First-principles data

Compound	Space group	System	Method	Remark	Result
native copper oxide modeled as Cu2O(100) with 5.6 bridging OH nm⁻²	-	bis(tert-butylimido)bis(dimethylamido)molybdenum adsorbed, supercell area of 1.43 nm²	transition-state theory on rev-vdW-DF2//r2SCAN+rVV10	not checked against measurements	Arrhenius activation energy of molecular desorption (250 °C) 0.93 eV; log10 of the rate constant of molecular desorption in s⁻¹ (150 °C) 9.8; log10 of the rate constant of molecular desorption in s⁻¹ (250 °C) 11.9
gaseous BCl2(NH2)⁻	-	doublet, anion of: aminodichloroborane	ωB97X-D3(BJ)	the ion is at best metastable	Hirshfeld charge on the B atom -0.16 e; Hirshfeld charge on each Cl atom -0.31 e; Hirshfeld charge on the amido ligand -0.22 e; Hirshfeld spin population on the B atom 0.65; Hirshfeld spin population on each Cl atom 0.11; Hirshfeld spin population on the amido ligand 0.13
surface-bound atomic carbon on iridium (100)	-	most favorable site, 1.7 C atoms nm⁻²	rev-vdW-DF2	the real surface reconstructs, unlike this one	vibrational frequency of C in the fixed host (lowest of three modes) 347 cm⁻¹; vibrational frequency of C in the fixed host (middle of three modes) 502 cm⁻¹; vibrational frequency of C in the fixed host (highest of three modes) 503 cm⁻¹
aqueous-phase scission of the hafnium–oxygen bond in Hf(OH)3-OHf(OH)3 (a molecular model for HfO2) by the HF2⁻ ion	-	no further explicit waters, etchant at 1 mol/L, a path on which the metal first binds the new group	r2SCAN-D4/SMD//B3LYP-D4	this method missed its lab check; in ωB97M-V/SMD it lies below a neighboring minimum, so is no barrier from that side; includes the metal's uptake of water; the metal may hold too few waters; with so few waters the separated reactants lie too high, so the etchant seems too reactive; forms with a further bridge, which can be much lower, were left out	Gibbs energy of the first transition state relative to the separated reactants (Hf-F forms and H transfer, 25 °C) -5.0 kJ/mol
diamond cubic silicon	-	v(Si), overall spin moment 0 μB when the defect charge is +2, 1 μB when it is +1	DFT-r2SCAN	one charge would lose its carrier to a band; may be wrong, to judge by measurements; this method missed its lab check	transition level above valence band (+2/+1) -0.12 eV; transition level below conduction band (+2/+1) 0.89 eV
Cl overlayer of adatoms on Al-terminated Al3Ta(110)	-	A = 1.4 nm²	rev-vdW-DF2	the surface itself rearranges	work function (7.2 per nm²) 5.32 eV; mean Bader charge per adsorbate (7.2 per nm²) -0.84 e; work function (8.6 per nm²) 5.16 eV; mean Bader charge per adsorbate (8.6 per nm²) -0.83 e; work function (10.0 per nm²) 5.10 eV; mean Bader charge per adsorbate (10.0 per nm²) -0.83 e
bare Ru(0001)	-	F atom (bonded to 3 Ru of the surface; one of 2 alike) of reacted NF3 (split into N (on Ru) and 3 × F (on Ru)), coverage 0.99 per nm²	r2SCAN ΔSCF on r2SCAN+rVV10 geometries	its lab check passed, but had no case like this; other products may be lower	core-level F 1s binding energy (from the Fermi level, calibrated to one measured line) 683.10 eV
Cl on O's site in amorphous InGaZnO4	-	at an O site originally bonded to In at 2.06 Å, Zn at 2.16 Å, In at 2.21 Å, In at 2.24 Å, Fermi level at the conduction band minimum, against ½Cl2 and ½O2	DFT-r2SCAN	a learned potential made the glass; not checked against measurements; one site in one model; includes a lasting rearrangement of the glass	formation energy (charge +1) 1.58 eV
Si(110), with one H on each top Si atom versus amorphous HfO2 with 6.7 OH per nm²	-	initial uptake of MoO2Cl2 after the inhibitor (dimethylamino)trimethylsilane (100 Pa; a full layer wherever it stays), under 10 Pa of precursor	transition-state theory on HSE06-D3(BJ)//r2SCAN+rVV10 (no better than guessing on published processes)	r2SCAN+rVV10 missed its lab check on sticking probabilities; first steps on ideal surfaces, not a film's selectivity; one patch of a glass that a learned potential made; this approach missed its lab check on selectivity	log10 of the uptake rate on H-terminated Si(110) over that on HfO2 (250 °C) -7.4
free-standing (101) slab of tetragonal (P42/nmc) ZrO2 with 5 cation layers	-	planes indexed using lattice constants 3.6, 3.6, 5.2 Å, after adsorption of 3 NH3 on each face of the 45 Å² cell	one-shot HSE06 on r2SCAN+rVV10 orbitals and geometries	not checked against measurements; it may have no barrier to the lower form; sensitive to the arrangement of H; only metastable; the k-mesh can miss a band edge	electron affinity (from the bulk band edge, mean of both faces) 0.48 eV
gas-phase dissociative ionization e⁻ + AlBr3(NHMe2) → AlBr2(NHMe2)⁺ + Br + 2 e⁻	-	-	CCSD(T)//ωB97X-D3(BJ)	not checked against measurements	thermochemical threshold energy at 0 K 10.42 eV
gaseous BF2I	-	name: difluoroiodoborane	binary-encounter-Bethe (BEB) theory on Hartree-Fock orbitals with an ωB97M-V threshold	not checked against measurements	total electron-impact ionization cross section at 100 eV 7.60 Å²; total electron-impact ionization cross section at 200 eV 6.18 Å²; total electron-impact ionization cross section at 500 eV 3.74 Å²; total electron-impact ionization cross section at 1000 eV 2.31 Å²
gas-phase reaction Al(N(CH3)2)3 → AlH(N(CH3)2)2 + CH3NCH2	-	-	ωB97M(2)//PBE0-D3(BJ)	the same calculation in ωB97M-V missed its lab check on main-group barriers	activation enthalpy at 298 K (one step) 185.1 kJ/mol
substitutional N at the S site in a freestanding 2H-MoS2 monolayer under a compressive biaxial strain of 2%	-	-	DFT-HSE06	not checked against measurements	formation energy when neutral (from N2 gas and α-S) 2.12 eV
IrAl	Pm-3m	off-center N on Al's site	r2SCAN + defect scattering theory	not checked against measurements	residual resistivity in the dilute limit 40.4 μΩ cm per at.%
HCOOH adsorbate on hydroxylated hexagonal wurtzite ZnO(10-10) with surface densities of 3.0 nm⁻² terminal OH, 3.0 nm⁻² bridging OH and 3.0 nm⁻² H2O	-	coverage 0.75 per nm², reacted: split into CHO2 (on Zn) and H (on O), 1 O-H bond opened	rev-vdW-DF2//r2SCAN+rVV10	not checked against measurements; other products may be lower	reactive adsorption energy from the gas (negative if exothermic) -0.89 eV
Σ53 (6-41)[11-2] symmetric tilt grain boundary in rock-salt TiN	-	-	DFT-PBEsol	not checked against measurements	work of separation 3.17 J/m²
MgSiO3 with an amorphous structure	-	reaction Si-O + NH3 → Si-NH2 + H-O of one molecule with one Si-O bond, one representative 1.62 Å bond forming angles of 80°, 128° and 139° at O, with 4 O ligands on the attacked Si and 1 Si and 3 Mg on the leaving O	r2SCAN+rVV10	barely checked against measurements; a learned potential made the glass; other bonds change too; probably about 0.2 eV too low, to judge by coupled cluster on molecules; the search is unsure in glasses with a metal; the highest of 3 saddles; counted from a lower form of the glass	transition-state energy (relative to the free gas and the empty glass) 2.55 eV
pristine Cu(111)	-	tetrakis(dimethylamido)hafnium adsorbed on a full inhibitor layer of hexanethiol (bound by HexSH → C6H13S* + ½ H2; 6.1 per nm²), less one molecule per cell,, surface cell area 1.48 nm², p = 10 Pa	transition-state theory on optB88-vdW//r2SCAN+rVV10	not checked against measurements; with estimated vibrations	log10 of the equilibrium fractional coverage by the intact molecule, ignoring reactions (250 °C) -8.2
wurtzite Al0.67Sc0.33N with 16.7% Y on the cation sublattice	-	(0001)-oriented film at 0% biaxial strain, single Al24Sc16Y8N48 special quasirandom structure, monodomain	DFT-r2SCAN	not checked against measurements	elastic constant C11 254 GPa; elastic constant C12 145 GPa; elastic constant C13 128 GPa; elastic constant C33 170 GPa; elastic constant C44 94 GPa
reactant complex of the gas-phase reaction Al(CH3CH(CH3)O)(CH3)2 + cyclo[NHSiH2NHSiH2] → Al(cyclo[NSiH2NHSiH2])(CH3)2 + CH3CH(CH3)OH	-	singlet; second reactant: a molecular model of a silazane ring of two Si; surface modeled: silicon nitride	ωB97X-D3(BJ)	-	Al-O distance (bond that the reaction breaks) 1.75 Å; Al-O Mayer bond order (bond that the reaction breaks) 0.94; H-N distance (bond that the reaction breaks) 1.01 Å; H-N Mayer bond order (bond that the reaction breaks) 0.90; Al-N distance (bond that the reaction forms) 2.02 Å; Al-N Mayer bond order (bond that the reaction forms) 0.51
wurtzite Al0.75Sc0.25N with Mg on 12.5% of the cation sites and compensating vacancies on 4.17% of the N sites	-	0 GPa, Al30Sc12Mg6N46 quasirandom supercell, single configuration, one polar domain	r2SCAN+rVV10	not checked against measurements	elastic constant C11 270 GPa; elastic constant C12 134 GPa; elastic constant C13 114 GPa; elastic constant C33 183 GPa; elastic constant C44 89 GPa
gas-phase reaction BeI2⁻ → BeI⁻ + I	-	-	ωB97M-V//ωB97X-D3(BJ)	not checked against measurements	dissociation energy at 0 K 3.13 eV
tantalum carbide	Fm-3m	random distribution of H on the C sublattice, concentration 6% on the carbon sublattice, 2.9 per 100 sites overall	LDA on PBEsol geometries	-	density of states at the Fermi level 0.31 states/(eV atom)